DFT results

rock-salt zinc oxide, nitrogen-for-oxygen substitution, 1/16 substitution | PBE | substitution energy: 4.5 eV
In$_{2}$Ga$_{3}$AlN$_{6}$ (No. 156), cadmium-for-aluminum substitution, 1/4 substitution | PET-OMat-S (machine-learned potential) | substitution energy: 4.4 eV
SnGe$_{3}$Si$_{2}$N$_{8}$ (No. 160), antimony-for-silicon substitution (6-fold site), 1/4 substitution | PET-OMat-S+D3(BJ) (machine-learned potential) | substitution energy: 3.7 eV
NbWS$_{4}$ (No. 187), vanadium-for-niobium substitution, 1/4 substitution | PET-OMat-S (machine-learned potential) (remark: doubtful: it includes the strain energy of another functional's geometry) | substitution energy: 0.4 eV
SnGeO$_{2}$ (No. 129), nitrogen-for-oxygen substitution (next to 4 Sn), 1/16 substitution | LDA (remark: doubtful: it includes the strain energy of another functional's geometry) | substitution energy: 3.8 eV
RbNaH$_{2}$O$_{2}$ (No. 6), nitrogen-for-oxygen substitution (6-fold site), 1/12 substitution | r²SCAN (remark: doubtful: it includes the strain energy of another functional's geometry) | substitution energy: 4.7 eV
ZrAg5Sn2 (Pmm2), Bi substituting for Sn (site 1 of 2), 1 in 8 | PBEsol (remark: doubtful: it relaxed to a cell whose proportions differ from the given one's by over 8%) | substitution energy: 0.6 eV
Al$_{6}$C$_{3}$N$_{2}$ (No. 166), oxygen-for-nitrogen substitution, 1/6 substitution | PBE | substitution energy: -1.3 eV
GeSi$_{4}$C$_{5}$ (No. 156), gallium-for-germanium substitution, 1/4 substitution | PBE+D3(BJ) (remark: doubtful: it includes the strain energy of another functional's geometry) | substitution energy: 1.0 eV
InAl$_{3}$O$_{6}$ (No. 146), lead-for-indium substitution, 1/4 substitution | SevenNet-0 (machine-learned potential) | substitution energy: 2.5 eV
As$_{3}$P (No. 166), bismuth-for-phosphorus substitution, 1/8 substitution | PET-OMat-S (machine-learned potential) (remark: doubtful: it relaxed to a cell whose proportions differ from the given one's by over 8%) | substitution energy: 0.3 eV
TaMoS$_{2}$Se$_{2}$ (No. 187), bismuth-for-tantalum substitution, 1/4 substitution | r2SCAN+D3(BJ) | substitution energy: 4.9 eV